Calculated properties

Within r2SCAN meta-GGA, the (100) surface of LaPdNiSb2 (P4/nmm) (6.8 Å film) (remark: doubtful) is found to have a density of states within about 0.2 eV of the Fermi level of 0.507 states/eV per atom.
Within HLE17, a (1 1 0)-oriented Bi3Pt2Mg8 surface (No. 65) (15.3 Å thick film) is found to have a work function of 3.90 eV.
a (11-20)-oriented GaInNAs surface (No. 160) (9.3 Å thick film) was studied in HSE06 hybrid DFT, where its calculated band gap equals 0.42 eV.
Si substituting for Ga in ScTaGa (P4/nmm) (1 in 8) was studied in HSE06 hybrid DFT, where its substitution energy equals -0.70 eV.